| crystal | space group | case | functional | result |
|---|---|---|---|---|
| orthorhombic InCrNbO₇ | Pca2₁ | - | G0W0 from r2SCAN | theoretical electronic energy gap E_g in the G0W0 approximation 3.71 eV |
| (001) monoclinic Ta₄Ir₅Al surface | P2/m | - | the study of adsorption in BEEF-vdW (on RPBE's structures) | Bayesian error estimate σ for the adsorption energy of hydrogen (BEEF-vdW) 0.08 eV; Bayesian error estimate for the OH adsorption energy (BEEF-vdW) 0.31 eV; σ_BEEF-vdW(ΔE_ads(H) − ΔE_ads(OH)) 0.33 eV |
| orthorhombic Mg₃Sc₇N₉ | Amm2 | - | r2SCAN | average volume per atom 11.8 Å³ per atom |
| hexagonal HfBe₂ | P6/mmm | - | r2SCAN+rVV10 | formation energy from the elements -0.19 eV per atom |
| tetragonal Ba₃ScZr₂O₈F | P4mm | - | HSE06 | theoretical energy band gap 4.22 eV |
| trigonal PbHf₆Ta₂Sb₄S₂₄ | P3̄1m | - | r2SCAN | compression modulus 25 GPa |
| rhombohedral CdHPO₃ | R3̄ | - | r2SCAN | formation energy from the elements -1.68 eV per atom |
| SrAl2Te4 | I422 | - | r2SCAN | r2SCAN high-frequency relative permittivity 6.41 |
| B2 PdAl | - | - | r2SCAN | compression modulus 172 GPa |
| trigonal Mn₂HfO₆ | P3̄1m | ion: O, by: vacancy, directions: 1 | a search for hops corrected in HSE06 (with a learned potential, which alone relaxed some or all structures) | O vacancy migration barrier along the lowest-energy path (HSE06) 1.67 eV |
| orthorhombic FeTi₃O₈ | Immm | - | r2SCAN+U | compression modulus 211 GPa |
| rhombohedral ScSiSe₃ | R3̄ | - | r2SCAN | r2SCAN high-frequency relative permittivity 7.18 |
| (001) orthorhombic Sc₂Zr₁₇Cu₆Ga₃Si₂₅S₄ surface | Amm2 | - | r2SCAN | adsorption energy E_ads of H at the r2SCAN level -0.06 eV; energy of adsorption of CO (r²SCAN meta-GGA) -0.52 eV; atomic hydrogen adsorption energy minus CO adsorption energy from the r²SCAN meta-GGA 0.47 eV |
| Sc2CoIn | Fm-3m | - | r2SCAN | largest site-resolved magnetic moment 1.79 μ_B; magnetisation μ_0M 0.00 T; magnitude of the spin polarisation of the Fermi-level density of states 0.00 %; lowest energy among non-FM spin configurations, referenced to FM -19 meV per magnetic atom |
| trigonal Fe₂Co₃Al | P3̄m1 | - | r2SCAN | compression modulus 203 GPa |
| cubic Ca₄Pd₃Si | Im3̄m | - | a learned potential, on a structure that the potential relaxed and DFT didn't | mean atomic volume of the structure optimised with a machine-learned potential and not with DFT 21.70 Å³ per atom; E_f (MLIP energy and geometry, not DFT-relaxed) -0.528 eV per atom; ML-potential decomposition energy (negative if stable, structure relaxed by the potential and not by DFT) 163 meV/atom |
| orthorhombic NiZn₂ | Cmcm | - | r2SCAN | modulus of rigidity 58 GPa; E-modulus 154 GPa |
| (0001) trigonal Zn₄Sb₂O₉ surface | P3̄c1 | - | the study of adsorption in HSE06+D4 (starting from r2SCAN's structures) | hydrogen adsorption energy E_ads at the HSE06-D4 level 0.67 eV |
| GeNb7S16 | P-1 | - | HSE06 | theoretical energy band gap 0.32 eV |
| Na4Ca2GeSe2 | P-3m1 | - | r2SCAN | compression modulus 30 GPa |
| (201) triclinic Na₁₄Cd₃Sb₄O₂₀ surface | P1 | - | r2SCAN | surface energy σ 0.87 J/m² |
| RbLa7Cu16O32 | P2 | - | r2SCAN+U | ρ 6.29 g cm⁻³; signed distance to the hull of all other phases (positive above) 28 meV/atom |
| rhombohedral Sc₄Zr₃O₁₂ | R3 | - | HSE06 | average volume per atom 11.6 Å³ per atom |
| monoclinic Ti₂NbAu₂B₄ | P2₁/m | - | r2SCAN | total magnetic moment per atom 0.00 Bohr magnetons per atom |